At the HSEsol level, tetragonal Ga2Se2Te (I41md, no. 109) shows a computed VBM–CBM gap of 2.52 eV.